First-principles data

With RPBE//rev-vdW-DF2, we obtain for the reaction CNH* → NH* + C* on Rh(111) precovered with 4.0 C per nm² (1.01 nm² cell) (remark: not checked against measurements; the layer rearranges into a higher form than its reference, and a lower one may exist) a reaction energy for separately adsorbed reactants and products of 0.56 eV.
With optB88-vdW//r2SCAN+rVV10, we obtain for the reaction MoCl5 → MoCl4* + Cl* at a full inhibitor layer of butylphosphonic acid (bound by BuPO3H2 → PC4H10O3* + ½ H2; 5.4 per nm²) on bare (111) face of copper (1.48 nm² periodic slab model) (remark: not checked against measurements; the inhibitors move aside, over an unknown barrier) a ΔEr for forming the adsorbed products from the non-interacting reactants of 1.36 eV.
Calculations on the reaction Ru(chd)(CO)2* → Ru(CO)2* + chd* on Al-terminated RuAl(100) (chd: 1,3-cyclohexadiene) with RPBE//rev-vdW-DF2 (remark: this method puts whole depositions too far uphill) yield a reaction energy for separately adsorbed reactants and products of -0.56 eV.
Calculations on the reaction CH2CC* → CH2C* + C* on Mo/N-terminated β-Mo2N(001) with rev-vdW-DF2 (remark: not checked against measurements; the program warned about an electronic state) yield a reaction energy for separately adsorbed reactants and products of -0.71 eV.
Calculations on the dissociation of Al(Me-amd)Cl2* to Al(Me-amd)Cl* and Cl* on Al/Ni-terminated NiAl(110) (Me-amd: N,N'-dimethylacetamidinate) with optB88-vdW//rev-vdW-DF2 (remark: this method puts whole depositions too far uphill) yield a reaction energy for separately adsorbed reactants and products of 0.34 eV.
With rev-vdW-DF2, we obtain for IrCl(CO)3* + Al* → Ir(CO)3* + AlCl* on Ir(111) (remark: this method puts whole depositions too far uphill) a reaction energy for separately adsorbed reactants and products of -1.16 eV.
With r2SCAN+rVV10, we obtain for the reaction Si-H* + CoCp2 → Si-Co(C5H5)* + CpH (ligand exchange on a hydrogen-ended surface) on 2×1-reconstructed Si(100) with each dimer atom terminated by one H (1.18 nm² simulation cell) (remark: not checked against measurements; its electronic state is in doubt) a reaction energy after desorption of the gaseous product, relative to the separated reactants of 1.11 eV and an E_des of the gaseous product of 0.91 eV.
Calculations on the etch step Cl2(g) → 2 Cl (each on 3 Ta) (Cl2 breaking its Cl-Cl bond) on Ta(110) at zero adsorbate coverage (in-plane supercell area: 1.23 nm2) with r2SCAN+rVV10 (remark: not checked against measurements) yield a reaction energy referenced to the separated reactants of -7.37 eV.
With RPBE//rev-vdW-DF2, we obtain for the reaction of adsorbed ScCp2Cl with adsorbed AlI2 to give adsorbed ScCp2 and adsorbed AlClI2 on the Al/Sc-terminated (111) surface of Al3Sc (remark: this method puts whole depositions too far uphill) a reaction energy for separately adsorbed reactants and products of 0.43 eV.
With RPBE//rev-vdW-DF2, we obtain for the dissociation of adsorbed CH3CH2CH3 into adsorbed CH3CHCH3 and H on Mo/Si-terminated tetragonal MoSi2(110) (remark: not checked against measurements) a reaction energy for separately adsorbed reactants and products of 0.77 eV.
With optB88-vdW//r2SCAN+rVV10, we obtain for the reaction O-H* + Ru(EtCp)2 → O-Ru(EtCp)* + EtCpH (Ru(EtCp)2 = bis(ethylcyclopentadienyl)ruthenium) at a full inhibitor layer of butyl(dimethylamino)dimethylsilane (bound by SiMe2(nBu)(NMe2) + H* → SiC6H15* + C2H7N; 2.1 per nm²), less one molecule per cell, on amorphous SiO2 with 4.1×10¹⁴ OH/cm² (1.45 nm² periodic slab model) (remark: not checked against measurements; one patch of a glass that a learned potential made; the slab has a lower form) a ΔEr for forming the adsorbed products from the non-interacting reactants of 0.04 eV.
Calculations on the reaction O-ZnEt* → O-ZnH* + CH2=CH2 (β-hydride elimination; following O-H* + ZnEt2 → O-ZnEt* + C2H6; the grafted Zn is bonded to one O and one OH of the surface) on hydroxylated wurtzite ZnO(0001), with 5.6 bridging OH per nm² (1.08 nm² cell) with rev-vdW-DF2//r2SCAN+rVV10 (remark: not checked against measurements; the polar slab has an unscreened field) yield a reaction energy including product desorption of 1.39 eV, a reaction energy to separated products at the most favorable site found of 1.13 eV, a reaction energy to the adsorbed products, before desorption of 1.06 eV and an E_des of the gaseous product of 0.33 eV.